Calculated properties

Crystal & Case & Method & Remark & C_Q(⁶⁷Zn) [MHz] \\
\hline
low-density amorphous structure of InGaZnO4 at 4.75 grams per cubic centimetre & Zn atom (bonded to 4 O; 3.92 Å from the defect) at an O vacancy (charge +2; the missing O was bonded to 1 In and 3 Zn; nearest metals In at 2.0 Å, Zn at 2.0 Å, Zn at 2.3 Å, Zn at 3.1 Å and Zn at 3.2 Å) & LAK on r²SCAN geometries & such values missed their lab check; a learned potential made the glass & 39.6 \\
amorphous 1:3:2 indium-gallium-zinc oxide & Zn atom (bonded to 4 O; 3.36 Å from the defect) at an O vacancy holding one H (charge -1; as H on metal; the missing O was bonded to 1 In and 2 Ga; nearest metals Ga at 1.5 Å, Ga at 1.7 Å, In at 2.7 Å, Zn at 3.1 Å and In at 3.5 Å) & HSE06 on r²SCAN geometries & such values missed their lab check; a learned potential made the glass; metals trap two of the electrons, and in HSE06 such forms are almost never as stable as charge +1 & 51.8 \\